DFT results

Formula & Symmetry & Case & Functional & Result \\
\hline
Al2Te5 & C2/m & sheet, 2 layers & HSE06+D3 & CBM depth below vacuum 3.5 eV \\
V4AlGa5 & P1 & - & PET-MAD-S 1.6 (machine-learned potential) & Voigt–Reuss–Hill shear modulus 67.65 GPa; E$_{VRH}$ 171.5 GPa; highest Γ-point phonon frequency of the simulation cell 328.6 cm⁻¹; mixing energy relative to V$_2$Al$_3$ and V$_2$Ga$_3$ in the C2/m structure -2.477 meV per atom; Poisson's ratio (Voigt–Reuss–Hill average) 0.268; polycrystalline longitudinal sound velocity 5.620 km/s \\
monoclinic ScGaN$_2$ & Cm, no. 8 & - & r²SCAN & theoretical widest band gap in the vicinity of the Fermi level 2.296 eV; theoretical gap between the highest occupied and lowest unoccupied levels 2.296 eV \\
Hf2Nb2CN3 & P2/m & neutral C vacancy, 32-atom cell & HSE & density of states N(E) averaged over approximately E$_F$ ± 0.4 eV 0.306 states/eV per atom \\